- trigonal ZnSn₂Sb₂ (zinc tin antimonide) [P3̄m1]: r²SCAN density 6.73 g/cm³, energy above competing phases 194 meV/atom, cohesive energy 2.51 eV/atom, states at Fermi level 0.37 per eV per atom
- Cs2HgZnF6 [Fm-3m]: PBEsol, harmonic lowest optical phonon at Γ (negative if imaginary) by PBEsol 74 cm⁻¹, highest phonon at Γ without the LO shift by PBEsol 438 cm⁻¹, lowest phonon among the waves that double the cell (negative if imaginary) by PBEsol 55 cm⁻¹, most imaginary phonon (negative, or 0 if there is none) by PBEsol 0 cm⁻¹, top of the phonon spectrum by PBEsol 438 cm⁻¹, mean phonon frequency by PBEsol 164 cm⁻¹
- orthorhombic LuTaO₄ (lutetium tantalum oxide) [Pnna]: DD-r²SCANH with spin-orbit coupling calculated band gap 6.78 eV
- rhombohedral Si₂OF₆ [R3̄]: r²SCAN density 2.46 g/cm³, energy above competing phases 2 meV/atom, cohesive energy 5.26 eV/atom
- tetragonal RaBa₂TiS₅ (radium barium titanium sulfide) [I4/mcm]: r²SCAN+rVV10 magnetic moment 0.00 μB per atom
- tetragonal U-Ga-Al compound UGa₂Al [P4/mmm]: r²SCAN largest atomic moment 2.25 μB, magnetisation 0.00 T, size of the spin polarisation at Fermi level 0.0 %, lead of parallel spins over the best other order -135 meV per magnetic atom
- cubic Ta₃WC₄ (tantalum tungsten carbide) [Pm3̄m]: r²SCAN formation energy -0.44 eV per atom
- hexagonal LiY₂AlSi₂ (lithium yttrium aluminum silicide) [P6̄2m]: r²SCAN volume 19.9 Å³ per atom
- orthorhombic HfNiGe (hafnium nickel germanide) [Pnma], compare: structure: RPBE against the same structure energy in RPBE above the lower structure in its try's report 1 meV per atom
- RbMnO2 [C2/c]: r²SCAN+U largest atomic moment 3.18 μB, magnetisation 0.00 T, lead of parallel spins over the best other order -40 meV per magnetic atom
- spinel Cr₂CuSe₄: GGA-PBE magnetic moment 0.73 μB per atom; vs lab value: saturation moment per atom 0.706 μB (normal spinel)
- hexagonal K₅AuAs₂ (potassium gold arsenide) [P6₃/mmc]: HSE calculated band gap 1.06 eV